Crystal & Symmetry & Functional & Result \\
\hline
Pr2SnS5 & Pbam & r²SCAN & bulk modulus 74 GPa \\
Ba3Ca3Mo2N8 & P2_12_12_1 & r²SCAN & formation energy -1.16 eV per atom \\
SrCaCuF6 & P-31c & HSE06 & theoretical least direct gap 4.47 eV \\
PdPt4 & Immm & r²SCAN & plasma frequency 6.81 eV; rms Fermi velocity 4.10 ×10⁵ m/s; resistivity times mean free path 5.33 ×10⁻¹⁶ Ω m²; lowest plasma frequency 6.50 eV; highest plasma frequency 7.28 eV; resistivity times mean free path along best axis 4.61 ×10⁻¹⁶ Ω m² \\
C8H8Cl2O4S & P-1 & r²SCAN+rVV10 & electron mass (at 13° from a) 4.7 m_e; electron mass (at 11° from [1−1−1]) 8.4 m_e; electron mass (at 26° from [01−1]) 34 m_e \\
AgMoBrCl6 & P1 & r²SCAN+rVV10 & field gradient Vzz (Ag) -7.44 ×10²¹ V/m²; field gradient's asymmetry (Ag) 0.80; field gradient Vzz (Mo) 3.56 ×10²¹ V/m²; field gradient's asymmetry (Mo) 0.88; quadrupole coupling size (Mo) 1.89 MHz; highest NQR line (Mo) 0.511 MHz \\
ZrCoAs2 & P4/nmm & r²SCAN & net magnetic moment 0.00 μB per atom \\
ScHfCu4 & P4/mmm & r²SCAN & mean Bader charge (Sc) 1.52 e; mean Bader charge (Hf) 1.45 e; mean Bader charge (Cu) -0.74 e \\
ordered Ta2.5Nb2.5Rh & C2/m & r²SCAN & colour CIELAB (L*) 84; colour CIELAB (a*) 0.00; colour CIELAB (b*) 5; colour CIELAB (C*) 5 \\
Ni3Mn3S8 & R-3m & r²SCAN & nearest neighbours (Ni–S) 2.18 Å; nearest neighbours (Mn–S) 2.37 Å \\
Y5Mg4Au & P4/mmm & r²SCAN & states at the Fermi level per eV per atom of its element (Y 4d) 1.10; states at the Fermi level per eV per atom of its element (Au 5d) 0.078 \\
CaTiPt2Al & I-4m2 & r²SCAN & mean Bader basin volume (Ca) 13.6 Å³; mean Bader basin volume (Ti) 10.9 Å³; mean Bader basin volume (Pt) 32.1 Å³; mean Bader basin volume (Al) 7.6 Å³ \\
Cs3AcAs2O6 & P-3m1 & r²SCAN & distance to the next valence band 0.24 eV \\
Ni2CoMn3(PO4)6 & P1 & r²SCAN+U shifted to the HSE06 gap & theoretical onset above band gap 0.08 eV; onset of direct absorption at 10 per μm 2.59 eV; direct absorption at 589 nm 0.00 per μm; efficiency of an ideal solar cell 0.5 μm thick by direct absorption 17.8 % \\
Li3CrCl6 & R-3 & HSE06 & theoretical least direct gap 4.19 eV \\
SrMgRu2Ge2 & P4mm & r²SCAN & permittivity at 633 nm (ε1) 5.8; permittivity at 633 nm (ε2) 13 \\
Cs6OS2 & P21/c & r²SCAN+rVV10 & distance to the next valence band 0.00 eV \\
InNbF6 & R-3m & r²SCAN shifted to the HSE06 gap & onset of direct absorption at 1 per μm 4.81 eV; theoretical onset above band gap 0.09 eV; onset of direct absorption at 10 per μm 4.88 eV; direct absorption at 589 nm 0.00 per μm; efficiency of an ideal solar cell 0.5 μm thick by direct absorption 0.0 % \\
Y2W4Ni3C3 & C2/c & r²SCAN & electrons per atom (filled shells, Y 4d) 2.2; band centre from the Fermi level (filled shells, Y 4d) -3.04 eV; electrons per atom (filled shells, W 5d) 4.8; band centre from the Fermi level (filled shells, W 5d) -3.59 eV; electrons per atom (filled shells, Ni 3d) 8.7; band centre from the Fermi level (filled shells, Ni 3d) -2.09 eV \\
PrSeF & P4/nmm & r²SCAN shifted to the HSE06 gap & refractive index at 589 nm (across c) 2.76; refractive index at 589 nm (along c) 2.44 \\
Rb2Mo3O9(SeO3) & P6_3 & r²SCAN & bulk modulus 45 GPa \\
BaBi2Sb & P4/mmm & r²SCAN+rVV10 & field gradient Vzz (Ba) 2.20 ×10²¹ V/m²; field gradient's asymmetry (Ba) 0.00; quadrupole coupling size (Ba) 12.6 MHz; highest NQR line (Ba) 6.28 MHz; field gradient Vzz (Bi) 57.8 ×10²¹ V/m²; field gradient's asymmetry (Bi) 0.12 \\
ordered PtSn0.5Ge0.5 & Pmmn & HSE06 & theoretical band gap 0.00 eV \\
Ba4HfRu3O12 & R-3m & r²SCAN & shear modulus 47.5 GPa; Young's modulus 127 GPa; Poisson ratio 0.34; density 7.25 g/cm³; hydrostatic bulk modulus 132 GPa; universal anisotropy index 1.9 \\